First-principles data

DFT-r2SCAN predicts that URu2Si2 in I4/mmm has an occupation n_3p per Si atom of 2.6 and a centre of gravity of the occupied Si 3p states with respect to the Fermi energy of -3.72 eV.
DFT-r2SCAN gives TbRh2Si2 in I4/mmm an occupation n_5d per Tb atom of 2.2, a centre of gravity of the occupied Tb 5d states with respect to the Fermi energy of -2.97 eV, an occupation n_4d per Rh atom of 8.4, a centre of gravity of the occupied Rh 4d states with respect to the Fermi energy of -3.46 eV, an occupation n_3p per Si atom of 2.8 and a centre of gravity of the occupied Si 3p states with respect to the Fermi energy of -4.01 eV.